Calculated properties

HSE06 (partly with r2SCAN force constants) + T-matrix and Boltzmann transport predicts that As incorporated on the Ga sublattice in indium gallium zinc oxide (space group R3m, rhombohedral) (ordered model, charge +2, no free-carrier scattering, 1e20 defects/cm³, 300 K, relaxation-time approximation) (remark: the same calculation in r2SCAN missed its lab check on dopants that give free carriers; the defect's scattering is probably a little low; the real, disordered material conducts heat much less well) has a phonon mean free path (below which 50% of the heat is carried) of 170 nm.